Calculated properties

1. bare (111) face of copper, reaction [C4H9S]* + MoCl5 → Cl* + [C4H9S]MoCl4 at a full inhibitor layer of butanethiol (bound by BuSH → C4H9S* + ½ H2; 6.1 per nm²), slab cell with a surface area of 1.48 nm²: r2SCAN+rVV10 (remark: not checked against measurements; a higher saddle may lie on the way; an inhibitor lifts off the surface, over an unknown barrier; from a constrained structure, not a true saddle; includes a rearrangement of the surface; the top may be a constrained point on the way into the layer) transition-state energy referenced to the reactants at infinite separation 0.88 eV
2. bare (110) face of molybdenum, reaction [C6H17N2Si]* + Mo(MeCp)(CO)2(NO) → [C6H17N2Si]Mo(MeCp)(CO)(NO)* + CO (Mo(MeCp)(CO)2(NO) = dicarbonyl(methylcyclopentadienyl)(nitrosyl)molybdenum) at a full inhibitor layer of bis(dimethylamino)dimethylsilane (bound by SiMe2(NMe2)2 → SiC6H17N2* + ½ H2; 2.0 per nm²), slab cell with a surface area of 1.54 nm²: r2SCAN+rVV10 (remark: not checked against measurements; an unconfirmed saddle) transition-state energy referenced to the reactants at infinite separation 1.65 eV, barrier height measured from the adsorbed state 2.35 eV
3. a-Al$_2$O$_3$ with a surface OH coverage of 7.2 per nm², reaction Mo(CO)6 → Mo(CO)5* + CO at a full inhibitor layer of hexafluoroacetylacetone (enol) (bound by Hhfac + OH* → C5HO2F6* + H2O; 2.7 per nm²), slab cell with a surface area of 1.11 nm²: r2SCAN+rVV10 (remark: not checked against measurements; from a constrained structure, not a true saddle; one patch of a glass that a learned potential made; the slab has a lower form) transition-state energy referenced to the reactants at infinite separation 6.36 eV, barrier height measured from the adsorbed state 6.91 eV
4. bare (0001) face of ruthenium, reaction Ru(EtCp)(NC4H4) → C11H12NRu* + H* (by C-H scission; Ru(EtCp)(NC4H4) = (ethylcyclopentadienyl)(pyrrolyl)ruthenium) at a full inhibitor layer of butanethiol (bound by BuSH → C4H9S* + ½ H2; 5.7 per nm²), slab cell with a surface area of 1.57 nm²: rev-vdW-DF2//r2SCAN+rVV10 (remark: not checked against measurements; from a constrained structure, not a true saddle; the inhibitors move aside, over an unknown barrier) transition-state energy referenced to the reactants at infinite separation 5.32 eV, barrier height measured from the adsorbed state 5.76 eV, transition-state energy difference between the inhibited and uninhibited surfaces (inhibited − uninhibited, each at its best site) 8.39 eV
5. hydrogenated amorphous silicon carbide (SiC:H) with 42% H (modelled as Si40C44H60), reaction Si-H + H2 → Si-H + H2 of one molecule with one Si-H bond, at one 1.5 Å bond picked for a low product, with the attacked Si bonded to 1 H and 3 C, and the leaving H to 1 Si: PBE0-D3(BJ) on r2SCAN+rVV10 geometries (remark: barely checked against measurements; the glass is a bond-switching model; other bonds change too; probably about 0.2 eV too low, to judge by coupled cluster on molecules) energy of the transition state with respect to the separated reactants (free molecule and glass) 2.62 eV, activation energy relative to the molecule's lowest-energy state next to the bond 2.73 eV
6. GeO$_2$ glass, reaction Ge-O + H2 → Ge-H + H-O of one molecule with one Ge-O bond, single typical site: bond length 1.76 Å, Ge under attack with 4 O neighbors, departing O with 2 Ge neighbors and a bond angle of 126°: r2SCAN on r2SCAN+rVV10 geometries (remark: barely checked against measurements; a learned potential made the glass; probably about 0.2 eV too low, to judge by coupled cluster on molecules; reducing the cations instead may be far more favourable) energy of the transition state with respect to the separated reactants (free molecule and glass) 2.11 eV, activation energy relative to the molecule's lowest-energy state next to the bond 2.10 eV
7. amorphous silicon oxyfluoride (SiOF) whose F atomic fraction is 7% (represented by Si$_{36}$F$_8$O$_{68}$), reaction Si-O + NH3 → Si-NH2 + H-O of one molecule with one Si-O bond, site-averaged over 3 representative bonds: rev-vdW-DF2 on r2SCAN+rVV10 geometries (remark: barely checked against measurements; the glass is a bond-switching model; probably about 0.2 eV too low, to judge by coupled cluster on molecules) energy of the transition state with respect to the separated reactants (free molecule and glass) 1.41 eV
8. w-CoO(0001) with a bridging OH density of 5.7 × 10¹⁴ cm⁻² (Co native oxide model), reaction Ru(tmm)(CO)3 → C7H5O3Ru* + H* (by C-H scission, and then H2O leaves to the gas; Ru(tmm)(CO)3 = tricarbonyl(trimethylenemethane)ruthenium) at a full inhibitor layer of acetylacetone (enol) (bound by Hacac + OH* → C5H7O2* + H2O; 2.8 per nm²), less one molecule per cell,, slab cell with a surface area of 1.40 nm²: rev-vdW-DF2//r2SCAN+rVV10 (remark: not checked against measurements; an unconfirmed saddle; other bonds change too; this method nearly closes the oxide's gap) transition-state energy referenced to the reactants at infinite separation 0.20 eV, barrier height measured from the adsorbed state 0.68 eV, transition-state energy difference between the inhibited and uninhibited surfaces (inhibited − uninhibited, each at its best site) -0.13 eV